Y2AlCo3 (R-3m) by N12 → DOS within ~0.2 eV of EF 0.852 states/eV per atom